Computed values

Y2GaSi3 in Imm2 was studied in r2SCAN, where its average partial charge on yttrium by Bader partitioning equals 1.61 e, its average partial charge on gallium by Bader partitioning equals -0.66 e and its average partial charge on silicon by Bader partitioning equals -0.85 e.
chalcopyrite CuGaS$_2$ was studied in r2SCAN, where its normalized first moment of the occupied S 3p projected density of states about the VBM equals -4.33 eV.
Within r2SCAN, Y$_6$Mg$_5$In in Cmmm is found to have an unscreened free-carrier plasma energy ħω_p of 3.02 eV, a smallest eigenvalue of the unscreened plasma frequency tensor of 2.79 eV, an energy of the lowest plasmon mode of 11.69 eV, a negative of the ratio of the real to the imaginary part of the permittivity at 633 nm of 0.08, an α$_s$ (opaque sample) of 46 % and a T$_{lum}$ (film thickness 10 nm) of 28 %.
C8H20AuClN4O2 in C2/c was studied in r2SCAN+rVV10, where its absolute value of the nuclear quadrupole coupling constant of chlorine equals 5.32 MHz and its maximum chlorine nuclear quadrupole resonance (NQR) frequency equals 2.94 MHz.
Mg2Pd5Bi in I4/mmm was studied in r2SCAN, where its ε″ (interband, 3 eV) equals 9.6 and its ε″ (interband, 5 eV) equals 5.9.
Cu$_2$GeTe$_2$ in C2/c was studied in r2SCAN+rVV10, where its DOS at E$_F$ with SOC equals 0.015 per eV per atom.
ScMgPd in Cmcm was studied in r2SCAN, where its unscreened free-carrier plasma energy ħω_p equals 4.54 eV, its smallest eigenvalue of the unscreened plasma frequency tensor equals 4.06 eV, its energy of the lowest plasmon mode equals 11.99 eV, its negative of the ratio of the real to the imaginary part of the permittivity at 633 nm equals 0.37, its α$_s$ (opaque sample) equals 39 % and its T$_{lum}$ (film thickness 10 nm) equals 38 %.
BaY$_2$Ge$_3$O$_{10}$ in P2$_1$/m was studied in r2SCAN, where its single-crystal elastic constant C44 equals 27.0 GPa, its single-crystal elastic constant C55 equals 44.6 GPa, its single-crystal elastic constant C66 equals 44.5 GPa, its single-crystal elastic constant C15 equals -14.5 GPa, its single-crystal elastic constant C25 equals 7.4 GPa and its single-crystal elastic constant C35 equals -22.6 GPa.
Within r2SCAN, Ba$_5$Si$_3$F in I4/mcm is found to have a n(Ba 5p) per atom summed over filled states of 6.0, an E$_F$-referenced center of mass of the occupied Ba 5p partial DOS of -13.85 eV, a n(Si 3p) per atom summed over filled states of 3.9, an E$_F$-referenced center of mass of the occupied Si 3p partial DOS of -1.07 eV, a n(F 2p) per atom summed over filled states of 5.7 and an E$_F$-referenced center of mass of the occupied F 2p partial DOS of -6.62 eV.
Within r2SCAN, LiSrScF$_6$ in P-31c is found to have a n(Sc 3d) per atom summed over filled states of 1.0, a normalized first moment of the occupied Sc 3d projected density of states about the VBM of -1.64 eV, a n(F 2p) per atom summed over filled states of 5.7 and a normalized first moment of the occupied F 2p projected density of states about the VBM of -0.90 eV.
Co$_2$Pd$_8$Pt in C2/m was studied in r2SCAN, where its d$_{NN}$(Co–Pd) equals 2.61 Å, its Pd–Pd nearest-neighbor distance equals 2.68 Å and its d$_{NN}$(Pd–Pt) equals 2.73 Å.
C$_{15}$H$_{14}$FNO$_4$ in Pc was studied in r2SCAN+rVV10, where its formation enthalpy equals -0.30 eV/atom.
Within r2SCAN, Nb$_{11}$W$_5$ in Pm-3m is found to have a bulk modulus B$_0$ of 214 GPa.
BaBi$_2$F$_8$ in C2/m was studied in r2SCAN shifted to the HSE06 gap + spin-orbit coupling, where its refractive index at 589 nm at 50° to the c axis equals 1.79, its real part of the refractive index for E ∥ b at 589 nm equals 1.81 and its index of refraction at 40° to the a-axis for a wavelength of 589 nm equals 1.81.
Within r2SCAN, Pd$_8$Zn$_2$As in Immm is found to have a n(Pd 4d) per atom summed over filled states of 9.4, an E$_F$-referenced center of mass of the occupied Pd 4d partial DOS of -2.71 eV, a n(Zn 3d) per atom summed over filled states of 10, an E$_F$-referenced center of mass of the occupied Zn 3d partial DOS of -6.98 eV, a n(As 4s) per atom summed over filled states of 1.6 and an E$_F$-referenced center of mass of the occupied As 4s partial DOS of -12.18 eV.
La$_2$Mg$_{17}$ in R-3m was studied in r2SCAN, where its formation enthalpy equals -0.09 eV/atom.